DFT results

- trigonal PbVAsO6 (11-20) surface (P312, trigonal), 7.5 Å slab: LDA (remark: doubtful: it includes the strain energy of another functional's geometry) surface energy 0.8 J/m²
- rhombohedral Cd3ZnSTe3 (11-20) surface (R3m, rhombohedral), 4.4 Å slab: r2SCAN surface energy 0.2 J/m²
- hexagonal CrRh3 (11-20) surface (P-6m2, hexagonal), 5.3 Å slab: r2SCAN+rVV10 (remark: doubtful: it includes the strain energy of another functional's geometry) surface energy 3.2 J/m²
- tetragonal Co2Al3 (001) surface (I4/mmm, tetragonal), 14.1 Å slab: HISS (remark: doubtful: it includes the strain energy of another functional's geometry) surface energy 1.3 J/m²
- monoclinic InGaTe3 (001) surface (P2_1/c, monoclinic), 11.0 Å slab: MACE-MPA-0 (machine-learned potential) surface energy 0.2 J/m²
- monoclinic ordered Ga0.5Al0.5Cl2 (001) surface (P2_1/c, monoclinic), 9.4 Å slab: PBEsol surface energy 0.0 J/m²
- tetragonal SrGaAlSe4 (101) surface (P4/nbm, tetragonal), 7.2 Å slab: HSE12 (remark: doubtful: it includes the strain energy of another functional's geometry) surface energy 0.6 J/m²
- Hf3Zr2C5 (I4/mmm), (110) surface, 9.3 Å film: r2SCAN surface energy 1.8 J/m²
- Rb4Hg2O (C2/m), (010) surface, 10.6 Å film: MACE-MPA-0 (machine-learned potential) surface energy 0.1 J/m²
- orthorhombic Sc2TiRu3Si3 (010) surface (Amm2, orthorhombic), 5.8 Å slab: vdW-DF3-opt2 (remark: doubtful: it includes the strain energy of another functional's geometry) surface energy 2.4 J/m²
- orthorhombic InAl4As3Sb2 (010) surface (Imm2, orthorhombic), 6.3 Å slab: PET-OMAD-S (machine-learned potential) surface energy 0.7 J/m²
- monoclinic V2Pd5 (110) surface (C2/c, monoclinic), 8.7 Å slab: PBEsol surface energy 1.9 J/m²
- Zr4TiZn5 (P4/mmm), (110) surface, 6.9 Å film: PBEsol surface energy 1.9 J/m²
- tetragonal FrAuI2Cl (100) surface (I4/mmm, tetragonal), 16.2 Å slab: r2SCAN+D4 (remark: doubtful: it includes the strain energy of another functional's geometry) surface energy 0.2 J/m²
- monoclinic PdNi2Ge2 (010) surface (Pm, monoclinic), 5.5 Å slab: r2SCAN surface energy 1.5 J/m²
- Nb2Si (I4/mcm), (101) surface, 3.9 Å film: PBEsol surface energy 2.5 J/m²